Computed values

Formula  Space group  Case  Theory  Result
Rb2V3O8  P4bm  -  r2SCAN+U+rVV10  formation energy from the elements -2.4 eV atom⁻¹
Sc2ZnS4  Fd-3m, cubic  -  r²SCAN  shear modulus 37 GPa; Young's modulus 97 GPa
C2F6  C2/m, monoclinic  -  r2SCAN+rVV10  energy of the self-trapped hole level above the valence band maximum 4.01 eV; stabilisation energy of the self-trapped hole relative to the delocalised hole 1.401 eV
Ca3MoO6  P21/c  (010) surface  r²SCAN  surface energy γ 1.0 J/m^2